Calculated properties

mBEEF run on Ti3In in No. 223 finished: DOS near E_F (about ±0.2 eV) = 1.219 states/eV per atom
r2SCAN meta-GGA run on PbYAgS2Se in No. 63, at the lattice parameters of BaYAgS2Se finished: computed direct gap E_g,dir = 1.796 eV
r2SCAN meta-GGA run on YNbO4 in No. 13 finished: density = 5.568 g/cm^3, ⟨d_NN⟩ = 1.968 Å, lattice parameter a = 5.106 Å, b = 5.430 Å, c = 5.313 Å, cell angle beta (conventional cell) = 95.66 deg; vs measured: YNbO4 (C2/c): density 5.52 g/cm³
BEEF-vdW run on MgSiPSb in No. 24 finished: formation energy per atom = -0.18 eV per atom
HSE06 hybrid DFT run on VW2MoSi8 in No. 47 finished: atomic volume = 13.1 Å3/atom
PET-OMat-S (machine-learned potential) run on CuZnBi in No. 216 finished: longitudinal acoustic velocity (polycrystalline average) = 2.783 km/s, polycrystalline shear wave velocity = 1.132 km/s, θ_D^el = 138.5 K
HISS+SOC run on RbO2Cl in No. 63, at the lattice parameters of CsO2Cl finished: computed energy gap = 5.20 eV
r2SCAN+D3(BJ) run on YAlCl6 in No. 5 finished: lowest optical phonon frequency at Γ (imaginary shown as negative) = 48.11 cm^-1